Calculations on SrCu2Al9 (space group I41/amd) with DFT-r2SCAN yield a crystal density of 3.71 g cm⁻³, a formation energy ΔEcp relative to the most competing phases of 57 meV/atom, a cohesive energy per atom of 3.66 eV/atom and a Fermi-level density of states of 0.36 per eV per atom.

Calculations on InBi₃S₆ (space group R3m) with r2SCAN+rVV10 yield a crystal density of 6.16 g cm⁻³, a formation energy ΔEcp relative to the most competing phases of 42 meV/atom and a cohesive energy per atom of 3.35 eV/atom.

When Hg3K2Ge2Se8 (orthorhombic) is measured, the density is 5.659 g/cm³ (from X-ray cell). Calculations on Hg₃K₂Ge₂Se₈ (space group Aea2) with r2SCAN+rVV10 yield a crystal density of 5.63 g cm⁻³, a formation energy ΔEcp relative to the most competing phases of -16 meV/atom and a cohesive energy per atom of 2.85 eV/atom.

Calculations on double perovskite MoMnBa₂O₆ (space group Fm3̄m) with DFT-r2SCAN yield a crystal density of 6.32 g cm⁻³, a formation energy ΔEcp relative to the most competing phases of -17 meV/atom and a cohesive energy per atom of 5.68 eV/atom.

Calculations on alphaII-VO₅P with r2SCAN+rVV10 yield a crystal density of 3.51 g cm⁻³, a formation energy ΔEcp relative to the most competing phases of -80 meV/atom and a cohesive energy per atom of 5.72 eV/atom.

Experiment gives BaF2 (Fm-3m) a density of 4.893 g/cm³ (CaF2 type) and a cohesive energy of 1533 kJ/mol (atomization energy of the solid, per formula unit). Calculations on frankdicksonite (BaF₂) with r2SCAN+rVV10 yield a crystal density of 4.97 g cm⁻³, a formation energy ΔEcp relative to the most competing phases of -836 meV/atom and a cohesive energy per atom of 5.56 eV/atom.

When RuSi (Pm-3m) is measured, the density is 8.5 g/cm³ (β, B2). Calculations on B2 RuSi with DFT-r2SCAN yield a crystal density of 8.67 g cm⁻³, a formation energy ΔEcp relative to the most competing phases of 13 meV/atom, a cohesive energy per atom of 6.12 eV/atom and a Fermi-level density of states of 0.12 per eV per atom.

Calculations on OsSi₁₇N₂₄ (space group Pm) (NM calculation) with DFT-r2SCAN yield a crystal density of 3.76 g cm⁻³ and a cohesive energy per atom of 5.93 eV/atom.